[DFT-HSE06] monoclinic (P21/c) Hf0.5Zr0.5O2 with Ni on 9.38% of the cation sites and compensating vacancies on 4.69% of the O sites, stress-free, one quasi-random Zr15Hf14Ni3O61 cell (remark: not checked against measurements): short lattice constant of the pseudocubic cell = 5.147 angstrom, b_pc (a_pc ≤ b_pc ≤ c_pc) = 5.159 angstrom, longest pseudocubic lattice constant = 5.308 angstrom
[transition-state theory on rev-vdW-DF2//r2SCAN+rVV10] amorphous HfO2 with 6.7 OH per 100 Å² of surface, reaction O-H* + Hf(NMe2)4 → O-Hf(NMe2)3* + HNMe2 (Hf(NMe2)4 = tetrakis(dimethylamido)hafnium) at a full inhibitor layer of bis(dimethylamino)dimethylsilane (bound by SiMe2(NMe2)2 + H* → SiC4H12N* + C2H7N; 1.7 per nm²), 1.19 nm² cell, gas at 10 Pa (remark: not checked against measurements; from a constrained structure, not a true saddle; includes a rearrangement of the surface; one patch of a glass that a learned potential made; the top may be a constrained point on the way into the layer; with estimated vibrations): log10 of the net rate per site in s⁻¹ at 150 °C, ignoring competing reactions = -16.3, log10 of the net rate per site in s⁻¹ at 250 °C, ignoring competing reactions = -14.6, log10 of the net rate per site in s⁻¹ at 350 °C, ignoring competing reactions = -13.5
[scalar-relativistic PBE0] neutral As atom interacting with a neutral Tl atom in vacuum, lowest electronic state found, spin-unrestricted (remark: unlike r2SCAN's): net number of unpaired spins at a separation of 0.4 Å = 2
[rev-vdW-DF2] Rh(acac)3 adsorbed on Si-terminated MnP-type RhSi(011) (axes b < a < c) precovered with 2.5 N(CH3)2 per nm², 1.58 nm² cell, acac: acetylacetonate: Bader net charge Q_ads = -0.07 e, change in surface work function after adsorption = -0.20 eV, upper end of the adsorbate's harmonic vibrational spectrum = 3107 1/cm